Simulation summary

With SG4, we obtain for cubic rhenium(VI) oxide an elastic Debye temperature of 594.1 K. In the lab, it shows a Debye temperature of 544 K (ReO3 type, single crystal, 78 K, from elastic constants).